Simulation summary

With r²SCAN, we obtain for Ti2Ta3W (P-1, No. 2) a volume of 17.3 Å³/atom.
Calculations on GdCuPb (P63/mmc, No. 194) with r²SCAN yield a volume of 23.0 Å³/atom.